{"compound": "intermetallic Nb₈W₂Mo", "space_group": "C2/m", "method": "MACE-MPA-0 (machine-learned potential)", "shear modulus (Hill average) [GPa]": 37.73, "Young's modulus (Hill average) [GPa]": 106.9, "Poisson's ratio (Hill average)": 0.417, "longitudinal speed of sound in a polycrystal [km/s]": 5.042, "transverse speed of sound in a polycrystal [km/s]": 1.905, "elastic Debye temperature [K]": 247.8}